Computed values

Formula, Symmetry, Case, Theory, Mean strain normal to the load axis [%]
wurtzite gallium antimonide, "P6_3mc, #186", -1.5% uniaxial strain along [0001], DFT-PBE, 0.309
wurtzite SiGe, P63mc, -2.4% uniaxial strain along [0001], DFT-PBE, 0.329
Nb3Mo3PtAl, "R3, #146", +2% uniaxial strain along [0001], DFT-PBE, -0.696
HfSn3S8, R-3m, -0.5% uniaxial strain along [1-100], DFT-PBE, 0.115
Mo2S3Te, "P3m1, #156", -0.75% uniaxial strain along [0001], PBE+D3(BJ), 0.042
TiSi5C6, P3m1, -0.5% uniaxial strain along [11-20], DFT-PBEsol, 0.092
trirutile-type magnesium tantalate, -, +1.6% uniaxial strain along [001], DFT-PBEsol, -0.467
GdNi5, "P6/mmm, #191", -3% uniaxial strain along [11-20], DFT-PBEsol, 0.938